Relaxed structures from a DFT study of these cases:
- tricarbonyl(trimethylenemethane)ruthenium adsorbed on a full inhibitor layer of imidazole (bound by imidazole → C3H3N2* + ½ H2; 4.4 per nm²) on bare Ru(0001)
- the reaction Ru(tmm)(CO)3 → C7H5O3Ru* + H* (by C-H scission; Ru(tmm)(CO)3 = tricarbonyl(trimethylenemethane)ruthenium) at a full inhibitor layer of imidazole (bound by imidazole → C3H3N2* + ½ H2; 4.4 per nm²) on bare Ru(0001)
- the reaction [C3H3N2]* + Ru(tmm)(CO)3 → [C3H3N2]Ru(tmm)(CO)2* + CO (Ru(tmm)(CO)3 = tricarbonyl(trimethylenemethane)ruthenium) at a full inhibitor layer of imidazole (bound by imidazole → C3H3N2* + ½ H2; 4.4 per nm²) on bare Ru(0001)
- the reaction Ru(tmm)(CO)3 → Ru(tmm)(CO)2* + CO* (Ru(tmm)(CO)3 = tricarbonyl(trimethylenemethane)ruthenium) at a full inhibitor layer of imidazole (bound by imidazole → C3H3N2* + ½ H2; 4.4 per nm²) on bare Ru(0001)
- tricarbonyl(trimethylenemethane)ruthenium adsorbed on a full inhibitor layer of imidazole (bound by imidazole → C3H3N2* + ½ H2; 4.4 per nm²), less one molecule per cell, on bare Ru(0001)
- the reaction Ru(tmm)(CO)3 → C7H5O3Ru* + H* (by C-H scission; Ru(tmm)(CO)3 = tricarbonyl(trimethylenemethane)ruthenium) at a full inhibitor layer of imidazole (bound by imidazole → C3H3N2* + ½ H2; 4.4 per nm²), less one molecule per cell, on bare Ru(0001)
- the reaction Ru(tmm)(CO)3 → Ru(tmm)(CO)2* + CO* (Ru(tmm)(CO)3 = tricarbonyl(trimethylenemethane)ruthenium) at a full inhibitor layer of imidazole (bound by imidazole → C3H3N2* + ½ H2; 4.4 per nm²), less one molecule per cell, on bare Ru(0001)
- the reaction [C3H3N2]* + Ru(tmm)(CO)3 → [C3H3N2]Ru(tmm)(CO)2* + CO (Ru(tmm)(CO)3 = tricarbonyl(trimethylenemethane)ruthenium) at a full inhibitor layer of imidazole (bound by imidazole → C3H3N2* + ½ H2; 4.4 per nm²), less one molecule per cell, on bare Ru(0001)

They can include metastable forms and reference structures, such as a clean host or a free molecule. Learned potentials proposed many of the starting structures, and made any amorphous part.

A slab (C25H24N12O3Ru101), relaxed in r2SCAN+rVV10 with the first 50 atoms held:
165
Lattice="13.485 0 0 -6.7425 11.6784 0 0 0 27.5" pbc="T T F"
Ru 0 1.557 6
Ru 2.697 1.557 6
Ru 5.394 1.557 6
Ru 8.091 1.557 6
Ru 10.788 1.557 6
Ru -1.349 3.893 6
Ru 1.348 3.893 6
Ru 4.045 3.893 6
Ru 6.742 3.893 6
Ru 9.439 3.893 6
Ru -2.697 6.229 6
Ru 0 6.229 6
Ru 2.697 6.229 6
Ru 5.394 6.229 6
Ru 8.091 6.229 6
Ru -4.046 8.564 6
Ru -1.349 8.564 6
Ru 1.348 8.564 6
Ru 4.045 8.564 6
Ru 6.742 8.564 6
Ru -5.394 10.9 6
Ru -2.697 10.9 6
Ru 0 10.9 6
Ru 2.697 10.9 6
Ru 5.394 10.9 6
Ru 1.348 0.779 8.126
Ru 4.045 0.779 8.126
Ru 6.742 0.779 8.126
Ru 9.439 0.779 8.126
Ru 12.136 0.779 8.126
Ru 0 3.114 8.126
Ru 2.697 3.114 8.126
Ru 5.394 3.114 8.126
Ru 8.091 3.114 8.126
Ru 10.788 3.114 8.126
Ru -1.349 5.45 8.126
Ru 1.348 5.45 8.126
Ru 4.045 5.45 8.126
Ru 6.742 5.45 8.126
Ru 9.439 5.45 8.126
Ru -2.697 7.786 8.126
Ru 0 7.786 8.126
Ru 2.697 7.786 8.126
Ru 5.394 7.786 8.126
Ru 8.091 7.786 8.126
Ru -4.046 10.121 8.126
Ru -1.349 10.121 8.126
Ru 1.348 10.121 8.126
Ru 4.045 10.121 8.126
Ru 6.742 10.121 8.126
Ru 2.697 1.568 10.249
Ru 5.394 1.553 10.241
Ru 1.329 3.885 10.244
Ru 4.046 3.886 10.246
Ru 6.745 3.879 10.24
Ru 9.444 3.899 10.228
Ru -2.693 6.234 10.235
Ru 2.692 6.227 10.25
Ru 5.389 6.226 10.244
Ru 8.094 6.232 10.233
Ru -4.033 8.566 10.242
Ru 4.036 8.564 10.238
Ru 6.744 8.558 10.236
Ru -5.4 10.891 10.249
Ru -2.708 10.903 10.241
Ru -0.015 1.581 10.26
Ru 8.1 1.553 10.266
Ru 10.767 1.573 10.252
Ru -1.345 3.865 10.266
Ru 0.008 6.219 10.256
Ru -1.342 8.553 10.259
Ru 1.352 8.576 10.254
Ru 0.012 10.905 10.259
Ru 2.694 10.908 10.277
Ru 5.392 10.891 10.26
Ru 1.351 0.751 12.272
Ru 4.082 0.753 12.312
Ru 6.768 0.78 12.27
Ru 12.107 0.783 12.319
Ru 2.718 3.108 12.313
Ru 5.381 3.082 12.306
Ru 10.775 3.112 12.319
Ru 1.366 5.434 12.31
Ru 9.452 5.431 12.251
Ru 4.033 5.453 12.264
Ru 6.768 5.472 12.259
Ru 5.381 7.749 12.332
Ru -2.713 7.794 12.326
Ru 0.017 7.786 12.291
Ru 2.699 7.753 12.261
Ru 8.112 7.788 12.263
Ru -4.066 10.125 12.298
Ru -1.361 10.144 12.266
Ru 1.326 10.111 12.344
Ru 4.027 10.079 12.319
Ru 6.751 10.057 12.318
Ru 9.477 0.807 12.372
Ru 8.087 3.132 12.372
Ru -1.39 5.463 12.402
Ru -0.061 3.123 12.617
C -0.152 1.397 13.869
N 1.232 3.887 14.112
H -1.543 10.566 14.148
C -1.758 5.422 14.235
C -2.396 11.333 14.195
O 0.856 0.815 14.345
C 5.694 4.668 14.268
H 8.499 6.944 14.328
N -3.027 7.84 14.35
N -3.651 10.655 14.258
N 5.714 3.305 14.391
C 7.825 4.209 14.43
N 6.917 5.271 14.359
H 1.77 7.657 14.412
C 6.038 8.148 14.449
C 4.624 8.217 14.448
N 6.557 9.462 14.422
N 4.246 9.573 14.415
N 1.041 9.692 14.354
C 5.443 10.236 14.378
C 7.084 2.992 14.467
H 4.791 5.244 14.477
H 8.712 1.018 14.632
C 2.36 3.206 14.58
C 1.377 5.187 14.592
H 5.49 11.284 14.597
Ru 11.608 2.049 14.72
H 2.342 2.132 14.683
H 0.517 5.822 14.745
H 8.817 4.422 14.798
H 6.63 7.338 14.845
C 9.681 0.652 14.944
C -4.23 7.489 14.896
H 3.938 7.481 14.853
H 3.081 11.262 14.859
H 7.346 2.07 14.961
C 1.317 8.484 14.954
H 0.219 11.475 15.233
H -1.258 8.593 15.288
N 4.563 0.342 15.399
C 3.032 4.117 15.427
N 2.469 5.311 15.407
O -1.968 5.425 15.37
C -2.283 8.283 15.399
C 0.579 10.47 15.381
C -4.164 10.909 15.436
H -5.13 10.537 15.736
C -0.754 3.045 15.819
H 9.198 3.143 15.931
H 3.897 3.891 16.031
C 3.497 0.088 16.124
C 10.257 1.271 16.108
N -4.309 7.692 16.199
C 10.089 2.667 16.296
N 1.086 8.459 16.251
H 4.962 11.367 16.436
C -3.076 8.188 16.526
C 0.62 9.711 16.532
C 11.489 0.738 16.57
O -0.107 3.522 16.639
H 3.365 0.506 17.114
H 10.548 3.14 17.154
H 11.957 1.203 17.43
H -2.816 8.428 17.546
H 0.334 10 17.532

A slab (C25H24N12O3Ru101), relaxed in r2SCAN+rVV10 with the first 50 atoms held:
165
Lattice="13.485 0 0 -6.7425 11.6784 0 0 0 27.5" pbc="T T F"
Ru 0 1.557 6
Ru 2.697 1.557 6
Ru 5.394 1.557 6
Ru 8.091 1.557 6
Ru 10.788 1.557 6
Ru -1.349 3.893 6
Ru 1.348 3.893 6
Ru 4.045 3.893 6
Ru 6.742 3.893 6
Ru 9.439 3.893 6
Ru -2.697 6.229 6
Ru 0 6.229 6
Ru 2.697 6.229 6
Ru 5.394 6.229 6
Ru 8.091 6.229 6
Ru -4.046 8.564 6
Ru -1.349 8.564 6
Ru 1.348 8.564 6
Ru 4.045 8.564 6
Ru 6.742 8.564 6
Ru -5.394 10.9 6
Ru -2.697 10.9 6
Ru 0 10.9 6
Ru 2.697 10.9 6
Ru 5.394 10.9 6
Ru 1.348 0.779 8.126
Ru 4.045 0.779 8.126
Ru 6.742 0.779 8.126
Ru 9.439 0.779 8.126
Ru 12.136 0.779 8.126
Ru 0 3.114 8.126
Ru 2.697 3.114 8.126
Ru 5.394 3.114 8.126
Ru 8.091 3.114 8.126
Ru 10.788 3.114 8.126
Ru -1.349 5.45 8.126
Ru 1.348 5.45 8.126
Ru 4.045 5.45 8.126
Ru 6.742 5.45 8.126
Ru 9.439 5.45 8.126
Ru -2.697 7.786 8.126
Ru 0 7.786 8.126
Ru 2.697 7.786 8.126
Ru 5.394 7.786 8.126
Ru 8.091 7.786 8.126
Ru -4.046 10.121 8.126
Ru -1.349 10.121 8.126
Ru 1.348 10.121 8.126
Ru 4.045 10.121 8.126
Ru 6.742 10.121 8.126
Ru 5.394 1.552 10.242
Ru 1.33 3.883 10.243
Ru 4.046 3.884 10.247
Ru 6.745 3.879 10.241
Ru 9.444 3.898 10.227
Ru -2.693 6.234 10.235
Ru 2.693 6.226 10.248
Ru 5.389 6.226 10.243
Ru 8.094 6.231 10.233
Ru -4.032 8.566 10.243
Ru 4.037 8.565 10.238
Ru 6.745 8.557 10.237
Ru -5.4 10.89 10.25
Ru -2.709 10.903 10.24
Ru -0.015 1.581 10.261
Ru 2.698 1.569 10.251
Ru 8.099 1.553 10.266
Ru 10.768 1.573 10.251
Ru -1.344 3.865 10.266
Ru 0.008 6.219 10.254
Ru -1.34 8.552 10.258
Ru 1.351 8.576 10.253
Ru 0.012 10.906 10.258
Ru 2.695 10.907 10.278
Ru 5.392 10.891 10.26
Ru 1.352 0.749 12.272
Ru 4.083 0.75 12.313
Ru 6.769 0.779 12.271
Ru 12.106 0.781 12.319
Ru 2.717 3.107 12.318
Ru 5.382 3.082 12.306
Ru 10.776 3.113 12.318
Ru 1.368 5.434 12.305
Ru 9.454 5.429 12.25
Ru 4.033 5.452 12.263
Ru 6.769 5.47 12.26
Ru 5.38 7.748 12.333
Ru -2.711 7.792 12.324
Ru 0.019 7.786 12.291
Ru 2.699 7.752 12.259
Ru 8.113 7.788 12.264
Ru -4.065 10.125 12.299
Ru -1.361 10.142 12.265
Ru 1.327 10.112 12.344
Ru 4.029 10.078 12.32
Ru 6.75 10.056 12.317
Ru 9.477 0.806 12.372
Ru 8.087 3.131 12.373
Ru -1.387 5.462 12.401
Ru -0.061 3.118 12.621
C -0.156 1.388 13.873
N 1.249 3.858 14.109
H -1.54 10.557 14.143
C -1.744 5.427 14.236
C -2.391 11.329 14.193
O 0.853 0.807 14.346
C 5.698 4.667 14.27
H 8.496 6.927 14.309
N -3.034 7.834 14.348
N -3.648 10.656 14.258
N 5.716 3.304 14.39
C 7.83 4.205 14.425
N 6.921 5.269 14.358
H 1.77 7.638 14.379
C 6.041 8.147 14.449
C 4.626 8.21 14.446
N 6.554 9.464 14.424
N 4.242 9.565 14.417
N 1.046 9.678 14.35
C 5.435 10.233 14.384
C 7.086 2.989 14.464
H 4.796 5.243 14.482
H 8.71 1.016 14.637
C 2.372 3.18 14.591
C 1.395 5.166 14.573
H 5.478 11.281 14.601
H 2.36 2.107 14.693
Ru 11.608 2.051 14.72
H 0.531 5.794 14.732
H 8.821 4.418 14.796
H 6.636 7.341 14.847
C 9.68 0.653 14.949
C -4.241 7.479 14.883
H 3.943 7.471 14.852
C 1.311 8.457 14.93
H 3.081 11.263 14.865
H 7.347 2.067 14.96
H -1.276 8.591 15.302
H 0.231 11.449 15.257
N 4.575 0.336 15.397
C 3.043 4.101 15.429
N 2.485 5.296 15.392
O -1.946 5.433 15.372
C -2.302 8.278 15.404
C 0.585 10.441 15.389
C -4.157 10.911 15.438
H -5.124 10.542 15.739
C -0.749 3.046 15.816
H 9.199 3.148 15.936
H 3.907 3.879 16.037
C 3.509 0.085 16.125
C 10.257 1.275 16.11
N -4.332 7.68 16.185
N 1.073 8.41 16.226
C 10.09 2.671 16.298
H 4.963 11.372 16.441
C -3.104 8.179 16.524
C 0.614 9.659 16.526
C 11.491 0.743 16.572
O -0.098 3.518 16.634
H 3.384 0.499 17.117
H 10.552 3.143 17.156
H 11.958 1.21 17.431
H -2.853 8.418 17.546
H 0.322 9.931 17.53

A slab (C25H24N12O3Ru101), relaxed in r2SCAN+rVV10 with the first 50 atoms held:
165
Lattice="13.485 0 0 -6.7425 11.6784 0 0 0 27.5" pbc="T T F"
Ru 0 1.557 6
Ru 2.697 1.557 6
Ru 5.394 1.557 6
Ru 8.091 1.557 6
Ru 10.788 1.557 6
Ru -1.349 3.893 6
Ru 1.348 3.893 6
Ru 4.045 3.893 6
Ru 6.742 3.893 6
Ru 9.439 3.893 6
Ru -2.697 6.229 6
Ru 0 6.229 6
Ru 2.697 6.229 6
Ru 5.394 6.229 6
Ru 8.091 6.229 6
Ru -4.046 8.564 6
Ru -1.349 8.564 6
Ru 1.348 8.564 6
Ru 4.045 8.564 6
Ru 6.742 8.564 6
Ru -5.394 10.9 6
Ru -2.697 10.9 6
Ru 0 10.9 6
Ru 2.697 10.9 6
Ru 5.394 10.9 6
Ru 1.348 0.779 8.126
Ru 4.045 0.779 8.126
Ru 6.742 0.779 8.126
Ru 9.439 0.779 8.126
Ru 12.136 0.779 8.126
Ru 0 3.114 8.126
Ru 2.697 3.114 8.126
Ru 5.394 3.114 8.126
Ru 8.091 3.114 8.126
Ru 10.788 3.114 8.126
Ru -1.349 5.45 8.126
Ru 1.348 5.45 8.126
Ru 4.045 5.45 8.126
Ru 6.742 5.45 8.126
Ru 9.439 5.45 8.126
Ru -2.697 7.786 8.126
Ru 0 7.786 8.126
Ru 2.697 7.786 8.126
Ru 5.394 7.786 8.126
Ru 8.091 7.786 8.126
Ru -4.046 10.121 8.126
Ru -1.349 10.121 8.126
Ru 1.348 10.121 8.126
Ru 4.045 10.121 8.126
Ru 6.742 10.121 8.126
Ru 0.019 1.556 10.238
Ru 2.696 1.558 10.232
Ru 10.759 1.571 10.202
Ru 9.426 3.885 10.243
Ru 0.008 6.228 10.247
Ru 8.094 6.229 10.244
Ru -1.35 8.571 10.247
Ru 1.365 8.573 10.247
Ru 6.749 8.563 10.237
Ru 5.388 10.885 10.244
Ru 5.395 1.558 10.252
Ru 8.095 1.553 10.261
Ru -1.347 3.891 10.258
Ru 1.355 3.893 10.251
Ru 4.038 3.885 10.256
Ru 6.739 3.895 10.252
Ru -2.691 6.23 10.253
Ru 2.7 6.223 10.27
Ru 5.4 6.228 10.264
Ru -4.038 8.572 10.252
Ru 4.037 8.563 10.272
Ru -5.38 10.896 10.252
Ru -2.69 10.887 10.254
Ru 0.009 10.901 10.265
Ru 2.7 10.915 10.283
Ru 12.143 0.79 12.248
Ru 1.351 0.764 12.261
Ru 4.032 0.803 12.295
Ru 6.789 0.768 12.283
Ru -0.03 3.078 12.343
Ru 5.377 3.093 12.309
Ru 10.797 3.118 12.324
Ru -1.378 5.437 12.287
Ru 1.366 5.436 12.324
Ru 9.487 5.413 12.269
Ru 4.051 5.457 12.281
Ru 6.783 5.474 12.31
Ru -2.686 7.717 12.31
Ru 0.008 7.794 12.252
Ru 2.681 7.768 12.326
Ru 5.418 7.776 12.304
Ru 8.097 7.796 12.269
Ru -1.346 10.086 12.32
Ru 6.77 10.129 12.277
Ru 9.467 0.856 12.414
Ru 2.649 3.108 12.391
Ru 8.051 3.12 12.393
Ru -4.022 10.115 12.361
Ru 1.339 10.089 12.376
Ru 4.125 10.076 12.362
H 2.789 11 13.252
C 10.894 1.698 13.767
H 11.894 0.94 13.92
N 5.203 9.505 14.147
H 1.455 7.303 14.171
C 0.228 4.414 14.33
C 5.663 4.577 14.313
N -2.639 7.075 14.292
N 3.914 0.544 14.42
C 1.61 2.685 14.446
N 5.632 3.207 14.425
N 1.472 4.985 14.421
N 6.902 5.142 14.417
N 1.401 9.489 14.376
N -1.79 10.155 14.443
C -1.659 11.509 14.367
C 6.994 2.859 14.5
N 0.217 3.017 14.499
C 2.368 3.884 14.458
C 7.774 4.037 14.494
H 4.776 5.183 14.514
H 8.774 6.504 14.452
C -3.189 9.961 14.502
C 6.4 10.09 14.534
C -3.808 11.222 14.468
H 6.041 0.306 14.565
H -0.649 4.985 14.628
C 5.321 8.184 14.577
H 6.47 11.167 14.619
H 4.427 7.593 14.707
C 1.835 8.201 14.677
H -4.805 11.435 14.821
H 1.953 1.757 14.869
H 7.289 1.905 14.91
H 8.747 4.177 14.93
C -3.738 6.56 14.934
H -3.608 9.066 14.926
H 3.324 3.974 14.952
H 10.724 4.044 15.117
H -0.69 7.536 15.074
C 10.737 1.896 15.214
C -1.665 7.114 15.26
C 6.551 8.093 15.283
N 7.196 9.251 15.259
C 1.696 10.209 15.467
H 1.546 11.279 15.505
H 4.462 11.517 15.653
C 10.671 3.203 15.8
H 6.948 7.223 15.783
C 2.314 8.241 15.987
C 10.974 0.805 16.087
N -3.53 6.277 16.209
C -2.224 6.622 16.422
Ru -0.864 2.387 16.493
N 2.235 9.499 16.466
H 2.668 7.417 16.59
H 10.063 3.382 16.682
C 0.543 1.139 16.941
H 10.445 0.741 17.03
C 0.039 3.974 17.104
O 1.317 0.376 17.285
H -1.766 6.535 17.395
O 0.547 4.864 17.602
C 11.89 2.209 18.196
O 11.458 2.138 19.249

A slab (C25H24N12O3Ru101), relaxed in r2SCAN+rVV10 with the first 50 atoms held:
165
Lattice="13.485 0 0 -6.7425 11.6784 0 0 0 27.5" pbc="T T F"
Ru 0 1.557 6
Ru 2.697 1.557 6
Ru 5.394 1.557 6
Ru 8.091 1.557 6
Ru 10.788 1.557 6
Ru -1.349 3.893 6
Ru 1.348 3.893 6
Ru 4.045 3.893 6
Ru 6.742 3.893 6
Ru 9.439 3.893 6
Ru -2.697 6.229 6
Ru 0 6.229 6
Ru 2.697 6.229 6
Ru 5.394 6.229 6
Ru 8.091 6.229 6
Ru -4.046 8.564 6
Ru -1.349 8.564 6
Ru 1.348 8.564 6
Ru 4.045 8.564 6
Ru 6.742 8.564 6
Ru -5.394 10.9 6
Ru -2.697 10.9 6
Ru 0 10.9 6
Ru 2.697 10.9 6
Ru 5.394 10.9 6
Ru 1.348 0.779 8.126
Ru 4.045 0.779 8.126
Ru 6.742 0.779 8.126
Ru 9.439 0.779 8.126
Ru 12.136 0.779 8.126
Ru 0 3.114 8.126
Ru 2.697 3.114 8.126
Ru 5.394 3.114 8.126
Ru 8.091 3.114 8.126
Ru 10.788 3.114 8.126
Ru -1.349 5.45 8.126
Ru 1.348 5.45 8.126
Ru 4.045 5.45 8.126
Ru 6.742 5.45 8.126
Ru 9.439 5.45 8.126
Ru -2.697 7.786 8.126
Ru 0 7.786 8.126
Ru 2.697 7.786 8.126
Ru 5.394 7.786 8.126
Ru 8.091 7.786 8.126
Ru -4.046 10.121 8.126
Ru -1.349 10.121 8.126
Ru 1.348 10.121 8.126
Ru 4.045 10.121 8.126
Ru 6.742 10.121 8.126
Ru 0.011 1.555 10.246
Ru 2.697 1.559 10.233
Ru 5.39 1.561 10.244
Ru 10.785 1.564 10.207
Ru 6.74 3.895 10.25
Ru 9.432 3.885 10.244
Ru 0.006 6.224 10.248
Ru 8.096 6.229 10.244
Ru -1.349 8.572 10.248
Ru 1.361 8.573 10.244
Ru 6.748 8.565 10.236
Ru 5.385 10.892 10.247
Ru 8.091 1.554 10.267
Ru -1.347 3.892 10.263
Ru 1.356 3.892 10.251
Ru 4.039 3.887 10.251
Ru -2.69 6.228 10.253
Ru 2.702 6.226 10.269
Ru 5.402 6.227 10.265
Ru -4.039 8.572 10.25
Ru 4.039 8.563 10.268
Ru -5.38 10.895 10.253
Ru -2.69 10.888 10.253
Ru 0.003 10.901 10.264
Ru 2.697 10.903 10.278
Ru 1.34 0.763 12.263
Ru 4.033 0.801 12.298
Ru 6.763 0.776 12.287
Ru 12.156 0.809 12.285
Ru 5.382 3.096 12.311
Ru 10.78 3.089 12.318
Ru -1.38 5.438 12.29
Ru 1.37 5.438 12.32
Ru 9.486 5.415 12.27
Ru 4.052 5.458 12.277
Ru 6.786 5.474 12.312
Ru -2.684 7.718 12.311
Ru 0.001 7.79 12.253
Ru 2.685 7.774 12.32
Ru 5.423 7.777 12.302
Ru 8.097 7.797 12.268
Ru -1.355 10.079 12.328
Ru 4.094 10.082 12.342
Ru 6.765 10.138 12.281
Ru 9.446 0.817 12.367
Ru -0.025 3.08 12.35
Ru 2.658 3.108 12.389
Ru 8.055 3.138 12.381
Ru -4.021 10.112 12.355
Ru 1.371 10.08 12.379
H 8.135 0.059 13.327
H 10.886 0.475 13.698
C 10.904 1.687 13.801
N 5.174 9.513 14.126
H 1.426 7.316 14.176
C 0.273 4.426 14.333
C 5.703 4.592 14.327
N -2.617 7.072 14.29
N 3.899 0.541 14.423
C 1.675 2.713 14.443
N 5.662 3.223 14.431
N 1.511 5.011 14.415
N 6.945 5.149 14.427
N 1.613 9.493 14.359
C -1.673 11.507 14.388
C 7.019 2.868 14.51
N 0.28 3.031 14.504
C 2.418 3.92 14.45
C 7.809 4.035 14.503
H 4.821 5.206 14.525
H 8.8 6.498 14.474
C -3.206 9.959 14.499
C 6.357 10.135 14.509
N -1.805 10.152 14.452
C -3.824 11.221 14.458
H 6.021 0.305 14.595
H -0.606 4.989 14.638
C 5.332 8.195 14.556
H 6.384 11.215 14.613
H 4.455 7.584 14.705
C 1.904 8.169 14.671
H -4.825 11.436 14.799
H 2.031 1.79 14.869
H 7.31 1.904 14.898
H 3.374 4.022 14.94
H 8.791 4.162 14.93
C -3.709 6.559 14.946
H -3.627 9.064 14.922
H 10.896 4.075 15.088
H -0.662 7.545 15.052
C 10.875 1.926 15.226
C -1.633 7.117 15.248
N 7.176 9.318 15.24
C 6.566 8.143 15.264
C 2.007 10.19 15.435
H 1.969 11.269 15.466
C 10.864 3.25 15.793
H 6.988 7.284 15.765
H 4.58 11.555 15.753
C 2.411 8.169 15.972
C 11.113 0.867 16.141
N -3.487 6.283 16.219
C -2.178 6.63 16.417
N 2.481 9.434 16.434
Ru -0.707 2.427 16.513
H 2.685 7.318 16.577
H 10.252 3.452 16.667
C 0.691 1.163 16.965
H 10.585 0.851 17.089
C 0.206 4.012 17.108
O 1.458 0.396 17.315
H -1.71 6.545 17.386
O 0.703 4.909 17.608
C 12.064 2.276 18.226
O 11.644 2.226 19.286

A slab (C18H18N12Ru100), relaxed in r2SCAN+rVV10 with the first 50 atoms held:
148
Lattice="13.485 0 0 -6.7425 11.6784 0 0 0 25" pbc="T T F"
Ru 0 1.557 6
Ru 2.697 1.557 6
Ru 5.394 1.557 6
Ru 8.091 1.557 6
Ru 10.788 1.557 6
Ru -1.349 3.893 6
Ru 1.348 3.893 6
Ru 4.045 3.893 6
Ru 6.742 3.893 6
Ru 9.439 3.893 6
Ru -2.697 6.229 6
Ru 0 6.229 6
Ru 2.697 6.229 6
Ru 5.394 6.229 6
Ru 8.091 6.229 6
Ru -4.046 8.564 6
Ru -1.349 8.564 6
Ru 1.348 8.564 6
Ru 4.045 8.564 6
Ru 6.742 8.564 6
Ru -5.394 10.9 6
Ru -2.697 10.9 6
Ru 0 10.9 6
Ru 2.697 10.9 6
Ru 5.394 10.9 6
Ru 1.348 0.779 8.126
Ru 4.045 0.779 8.126
Ru 6.742 0.779 8.126
Ru 9.439 0.779 8.126
Ru 12.136 0.779 8.126
Ru 0 3.114 8.126
Ru 2.697 3.114 8.126
Ru 5.394 3.114 8.126
Ru 8.091 3.114 8.126
Ru 10.788 3.114 8.126
Ru -1.349 5.45 8.126
Ru 1.348 5.45 8.126
Ru 4.045 5.45 8.126
Ru 6.742 5.45 8.126
Ru 9.439 5.45 8.126
Ru -2.697 7.786 8.126
Ru 0 7.786 8.126
Ru 2.697 7.786 8.126
Ru 5.394 7.786 8.126
Ru 8.091 7.786 8.126
Ru -4.046 10.121 8.126
Ru -1.349 10.121 8.126
Ru 1.348 10.121 8.126
Ru 4.045 10.121 8.126
Ru 6.742 10.121 8.126
Ru 0.004 1.547 10.243
Ru 2.696 1.559 10.237
Ru 5.395 1.562 10.249
Ru 10.784 1.558 10.248
Ru 1.35 3.889 10.25
Ru -2.689 6.234 10.249
Ru 1.374 8.575 10.235
Ru 6.748 8.567 10.235
Ru 2.703 10.911 10.248
Ru 8.097 1.553 10.253
Ru -1.352 3.892 10.258
Ru 4.041 3.89 10.255
Ru 6.749 3.894 10.255
Ru 9.433 3.874 10.259
Ru 0.005 6.222 10.257
Ru 2.706 6.232 10.267
Ru 5.406 6.225 10.262
Ru 8.09 6.228 10.252
Ru -4.036 8.569 10.257
Ru -1.347 8.571 10.259
Ru 4.043 8.567 10.259
Ru -5.385 10.893 10.256
Ru -2.693 10.899 10.253
Ru -0.002 10.902 10.253
Ru 5.387 10.896 10.26
Ru 1.338 0.765 12.263
Ru 4.034 0.805 12.303
Ru 6.79 0.769 12.276
Ru 9.47 0.781 12.295
Ru 12.108 0.801 12.276
Ru -0.038 3.06 12.305
Ru 5.372 3.104 12.308
Ru 10.771 3.062 12.287
Ru -1.369 5.444 12.283
Ru 1.374 5.437 12.316
Ru 9.494 5.428 12.291
Ru 4.052 5.472 12.278
Ru 6.79 5.458 12.331
Ru -2.671 7.744 12.319
Ru 0.053 7.798 12.273
Ru 2.665 7.776 12.344
Ru 5.418 7.777 12.297
Ru 8.09 7.806 12.28
Ru -1.355 10.095 12.323
Ru 6.758 10.147 12.288
Ru 1.37 10.171 12.313
Ru 2.664 3.12 12.359
Ru 8.098 3.096 12.39
Ru -4.022 10.115 12.353
Ru 4.075 10.14 12.35
H 9.07 5.979 14.122
N 5.142 9.546 14.12
H 0.397 7.726 14.187
C 0.191 4.408 14.347
C 5.73 4.571 14.348
N -2.574 7.059 14.313
C 1.43 8.194 14.261
N 1.484 9.61 14.296
N 3.931 0.524 14.423
N 0.207 3.038 14.428
N 5.604 3.203 14.424
N 1.423 5.008 14.423
C -1.657 11.461 14.377
C 1.574 2.723 14.461
C 6.93 2.766 14.501
C 2.327 3.92 14.471
C 7.8 3.874 14.524
N 7.002 5.047 14.456
H 4.88 5.225 14.55
C -3.35 5.928 14.482
C 5.341 8.21 14.494
C -3.225 9.951 14.498
N -1.819 10.111 14.453
C 6.31 10.189 14.51
C -3.813 11.227 14.473
H 6.055 0.225 14.581
H -0.715 4.96 14.595
H 4.477 7.598 14.711
H 6.287 11.256 14.709
H 1.909 1.774 14.845
H -4.808 11.464 14.821
H 7.164 1.777 14.866
H 3.298 4.029 14.929
H -3.663 9.06 14.913
H 8.775 3.922 14.992
C 6.606 8.161 15.151
N 7.18 9.354 15.172
C -1.795 7.114 15.421
C 2.145 7.788 15.437
C 2.227 9.917 15.35
N 10.384 5.284 15.636
H 7.068 7.285 15.584
H -1.097 7.919 15.587
H 2.528 10.931 15.574
H 2.257 6.776 15.793
N 2.628 8.849 16.079
C -2.13 6.021 16.22
H -1.718 5.753 17.182
